Simulation summary

Task: estimate the DFT (r2SCAN) result for triclinic CuZr₂MoN₄ (P1, no. 1).
Answer: density 6.67 g/cm³, energy above competing phases 88 meV/atom, cohesive energy 6.14 eV/atom and states at Fermi level 0.09 per eV per atom

Task: estimate the r²SCAN+rVV10 result for monoclinic Te₄S₂ (C2/m, no. 12).
Answer: theoretical band gap 0.60 eV